Calculated properties

[HSE06] perovskite KCuF3 (space group #140): calculated bandgap energy = 4.43 eV
[r²SCAN+U+rVV10] K3CrI3Cl2 (space group #15): calculated bandgap energy = 1.44 eV
[HSE06] CsAgTe (space group I4/mmm): calculated bandgap energy = 1.82 eV
[HSE06] La4Cu2O4Se3 (space group #38): calculated bandgap energy = 2.63 eV
[HSE06] scheelite-type BaWO4 (space group I41/a): calculated bandgap energy = 6.42 eV
[PBE] DyNi4In (space group #216) (remark: 4f levels left out): calculated bandgap energy = 0.00 eV
[evGW0] Li4Ca2MgSi2N6 (space group #12): calculated bandgap energy = 5.66 eV
[HSE06] AgTaO3 (space group Cmcm): calculated bandgap energy = 3.45 eV